DFT results

step from cyclo[C(C(C)(CH3))CHCHC(CH2)CHCH]* and O* (initial state) to cyclo[C(C(C)(CH2))CHCHC(CH2)CHCH]* and OH* (final state) on the Ru(0001) facet by rev-vdW-DF2 (remark: the barrier may be too low, as DFT didn't follow the whole path) -> C-H distance in the transition state (breaking bond) 1.61 Å, H-O distance in the transition state (forming bond) 1.09 Å, magnitude of the transition state's imaginary frequency (rigid slab) 514 cm-1, net Bader charge on the adsorbate in the transition state -1.57 e, zero-point correction to the forward barrier -0.15 eV